crystal  space group  theory  result
YNiB₂  Amm2, #38  PET-OMat-S (machine-learned potential)  E_f -0.33 eV/atom
La2YCd  P4/mmm  GGA-PBEsol  basal-plane ρλ 14.76 10⁻¹⁶ Ω m²; bulk resistivity × MFP, c direction 11.11 10⁻¹⁶ Ω m²; ν_H 0.283; isotropic aggregate V_P 3.223 km s⁻¹; transverse sound velocity v_t of the polycrystalline aggregate 1.774 km s⁻¹; Debye temperature (elastic) 190.7 K
Tl₂SnPbBr₆  R3, #146  BLYP  E_f -1.09 eV/atom
MgGeSe3  R-3  r²SCAN  E_f -0.59 eV/atom